Computed values

crystal	symmetry	theory	result
(001)-oriented Ca₂BeGeSiO₇ surface	P2₁, monoclinic	r2SCAN+rVV10	semilocal ionisation energy 3.46 eV; semilocal electron affinity -1.54 eV
ZrGa	Cmcm	r2SCAN	formation energy -0.73 eV/atom